DFT results

Q: What does optB88-vdW give for YZrSb (P4/nmm)?
A: The enthalpy of formation is -0.84 eV atom⁻¹.